Simulation summary

PET-OMAD-S (machine-learned potential) gives AgAuAl$_{2}$ in P4mm, no. 99 (remark: doubtful: the cell and its end members may not have kept one structure) an energy of mixing ΔE$_{mix}$ (reference states: AuAl and AgAl, both in space group P4/nmm) of 3.072 meV/atom.